{"formula": "TiZrBa2O6", "sg": "P4mm, no. 99", "case": "initial space group P4mm", "xc": "rigid-ion Morse (force field)", "remark": "doubtful", "mean atomic volume [Å3/atom]": 13.8}
{"formula": "FeCuK2H6", "sg": "P4/mmm, no. 123", "xc": "DFT-PBEsol", "mean atomic volume [Å3/atom]": 10.5}
{"formula": "YLa", "sg": "P-6m2, no. 187", "xc": "DFT (LDA)", "mean atomic volume [Å3/atom]": 31.3}
{"formula": "CdGeO2I2", "sg": "Pmm2, no. 25", "xc": "PBE+D3(BJ)", "mean atomic volume [Å3/atom]": 22.0}